InPt2U in I4/mmm, #139 (+1% biaxial strain in the (001) plane) was studied in rev-vdW-DF2, where its mean density of states in a window of roughly ±0.4 eV centred on E_F equals 1.565 states/eV per atom and its largest on-site spin moment equals 1.553 μB.
A 2D sheet of ScInSnTe4 was studied in HSEsol (remark: doubtful), where its ionization potential equals 5.0 eV.
SnGe12Pb3 in Pm, #6 was studied in DFT (PBEsol), where its mean density of states in a window of roughly ±0.4 eV centred on E_F equals 0.114 states/eV per atom.
Zr4HfC4N in I4/mmm, #139 was studied in N12, where its volume equals 12 Å^3/atom.
C3H5ClN2O in P21/c, #14 was studied in HSE06+D3, where its CBM effective mass equals 2.09 m₀.
Within DFT (r2SCAN), Pb2In4RhLa2 in I4/mmm, #139 (on the lattice of La2RhIn4Ge2) is found to have a ⟨d_NN⟩ of 2.907 angstrom and a mean Pb-site bond distance (CN = 9) of 3.195 angstrom.
Within PET-MAD-S 1.6+D3(BJ) (machine-learned potential), C2H8AtN in C2/m, #12 (remark: doubtful: it relaxed to a cell whose proportions differ from the given one's by over 8%) is found to have a lowest zone-centre optic mode frequency (negative when imaginary) of 29.51 cm^-1.
Within DFT (PBEsol), V3InN in Pm-3m is found to have a volume of 13 Å^3/atom.